With r2SCAN, we obtain for Cu2TmSi2 (I4/mmm, No. 139) a volume of 15 Å³ per atom. With r2SCAN+rVV10, we obtain for RhCuTl2Cl6 (I4/m, No. 87) a volume of 22 Å³ per atom.